Calculations on Pa3Si (Pm-3m) with r2SCAN yield a volume of 21.9 Å³ per atom.

With r2SCAN, we obtain for Pb2WO5 (C2/m) a depth of the self-trapped hole's level of 1.11 eV and a hole self-trapping energy of 0.36 eV.

Calculations on the (11-1) facet of Pb8In15SbO40 (Cm) with r2SCAN yield a surface energy of 0.79 J/m².

Calculations on Rb2ZrTe3O12 (R-3m) with r2SCAN yield a shear modulus of 83 GPa and a Young's modulus of 201 GPa.

With HSE06, we obtain for Ca3GeBr2 (Immm) a calculated least direct gap of 0.83 eV, a calculated band gap with spin-orbit coupling of 0.82 eV, a density of 3.28 g/cm³ and an energy above competing phases of 43 meV/atom.

Calculations on a neutral N vacancy in La4TaN5 (I4) with r2SCAN yield a change of the net moment by a vacancy of 1.06 μB.

With r2SCAN, we obtain for Zr4MnCu (P4/mcc) a bulk modulus of 99 GPa.

Calculations on the (103) facet of ordered Zr0.75Ti0.25Zn (P4/mmm) with r2SCAN yield a work function of 4.01 eV.